| crystal | symmetry | case | functional | remark | result |
|---|---|---|---|---|---|
| Zr$_2$Ti$_4$CrN$_7$ | I4/mmm | substitutional vanadium on the Ti site (site 2 of 2), dopant: V, 5% | DFT-HSE06 | not the ground state; doubtful | net spin magnetisation per cell 14.72 μ_B |
| ordered Sn$_{0.5}$Ge$_{0.5}$N | Ima2 | substitutional Bi on the Sn site, on 1 of 8 sublattice sites | MS0 | doubtful | net spin magnetisation per cell 0.168 μ_B; largest on-site spin moment 0.025 μ_B |
| In$_2$GaAl$_3$As$_6$ | P3m1 | neutral Al-site vacancy (site 1 of 3), 36 atoms per supercell | r2SCAN+rVV10 | doubtful | net spin magnetisation per cell 0.333 μ_B; largest on-site spin moment 0.033 μ_B |
| MgCd2S3 | Cm | neutral Cd vacancy (site 4 of 4), 36-atom cell | optPBE-vdW | doubtful: the moment doesn't fit the electron count, so bands are partly filled on this k-mesh | net spin magnetisation per cell 1.665 μ_B; largest on-site spin moment 0.193 μ_B |
| K2H2FeOF5 | C2/c | Ca substituting for K, 1 in 8 | DFT-PBEsol | - | net spin magnetisation per cell 19 μ_B; largest on-site spin moment 3.920 μ_B |
| CBiO$_3$ | - | neutral C-site vacancy in a sheet, 40 atoms per supercell | DFT-PBEsol | - | net spin magnetisation per cell 4 μ_B; largest on-site spin moment 0.763 μ_B |
| LiNbO3-type zinc metatitanate | R3c | substitutional Zr on the Zn site, on 1 of 8 sublattice sites | DFT-r2SCAN | doubtful: two programs disagree under PBEsol | net spin magnetisation per cell 2 μ_B; largest on-site spin moment 0.308 μ_B |
| CuAlBr4 | P-42c | Sn substituting for Al, 1 in 4 | DFT-r2SCAN | doubtful | net spin magnetisation per cell 0.331 μ_B; largest on-site spin moment 0.061 μ_B |
| MnCr2Se4 | P-1 | neutral Cr vacancy, 28-atom cell | DFT-r2SCAN | doubtful: the moment doesn't fit the electron count, so bands are partly filled on this k-mesh | net spin magnetisation per cell 2.227 μ_B; largest on-site spin moment 4.028 μ_B |
| BaH$_2$O$_7$Br$_2$ | C2/c | substitutional S on the Br site, on 1 of 4 sublattice sites | DFT (LDA) | - | net spin magnetisation per cell 1 μ_B; largest on-site spin moment 0.129 μ_B |
| beta-CsBiS$_2$ | - | neutral Cs-site vacancy, 32 atoms per supercell | AM05 | doubtful: the moment doesn't fit the electron count, so bands are partly filled on this k-mesh | net spin magnetisation per cell 0.749 μ_B; largest on-site spin moment 0.065 μ_B |
| YLuO$_3$ | Cm | substitutional N on the O site (site 7 of 9), on 1 of 18 sublattice sites | r2SCAN+D3(BJ)-ATM | - | net spin magnetisation per cell 1 μ_B; largest on-site spin moment 0.668 μ_B |
| Cu$_3$Nb$_2$O$_8$ | P-1 | substitutional Ga on the Nb site, on 1 of 4 sublattice sites | vdW-DF2 | not the ground state; doubtful: the moment doesn't fit the electron count, so bands are partly filled on this k-mesh | net spin magnetisation per cell 2.938 μ_B; largest on-site spin moment 0.540 μ_B |
| Li3LaAt6 | C2 | neutral Li vacancy (site 2 of 3), 30-atom cell | optPBE-vdW | doubtful: the moment doesn't fit the electron count, so bands are partly filled on this k-mesh | net spin magnetisation per cell 0.733 μ_B; largest on-site spin moment 0.098 μ_B |
| ordered AlP$_{0.8}$Sb$_{0.2}$ | Cm | neutral Al-site vacancy (site 3 of 5), 50 atoms per supercell | r2SCAN+D3(BJ)-ATM | - | net spin magnetisation per cell 1 μ_B; largest on-site spin moment 0.148 μ_B |
| Y$_2$ZnMnO$_6$ | C2/m | substitutional vanadium on the Mn site, on 1 of 4 sublattice sites | DFT-PBEsol | - | net spin magnetisation per cell 10 μ_B; largest on-site spin moment 2.536 μ_B |
| Cs$_2$MoOBr$_5$ | I4mm | substitutional N on the O site, on 1 of 4 sublattice sites | r2SCAN+rVV10 | - | net spin magnetisation per cell 3 μ_B; largest on-site spin moment 0.473 μ_B |
| Cd2Zn2S3Se | Fmm2 | As substituting for S (site 2 of 2), 1 in 12 | DFT-PBEsol | - | net spin magnetisation per cell 0.926 μ_B; largest on-site spin moment 0.252 μ_B |
| BaSi$_7$P$_{10}$ | P1 | substitutional Ge on the P site (site 3 of 10), on 1 of 20 sublattice sites | SOGGA | doubtful: the moment doesn't fit the electron count, so bands are partly filled on this k-mesh | net spin magnetisation per cell 0.857 μ_B; largest on-site spin moment 0.200 μ_B |
| K2NiBr5 | P4/mmm | S substituting for Br (5-fold site), 1 in 20 | DFT-HSE06 | doubtful: the cells may differ in a second way, such as a distortion that only some of them made, so their differences needn't come from the stated change | net spin magnetisation per cell 4.003 μ_B; largest on-site spin moment 1.207 μ_B |
| HCoO$_2$ | R-3m | neutral Co-site vacancy, 64 atoms per supercell | r2SCAN+rVV10 | - | net spin magnetisation per cell 3 μ_B |
| Rb$_3$PdF$_5$ | P4/mbm | substitutional O on the F site (next to 4 Rb), on 1 of 20 sublattice sites | DFT-PBEsol | - | net spin magnetisation per cell 1 μ_B; largest on-site spin moment 0.935 μ_B |
| PbTi$_2$SnO$_6$ | Amm2 | neutral H in an interstitial position, 30 atoms per supercell | DFT (LDA) | doubtful | net spin magnetisation per cell 0.000 μ_B; largest on-site spin moment 0.000 μ_B |
| Zr$_3$Mn$_8$Ga | P3m1 | neutral Mn-site vacancy (next to 6 Mn), 36 atoms per supercell | DFT-PBEsol | doubtful | net spin magnetisation per cell 5.453 μ_B |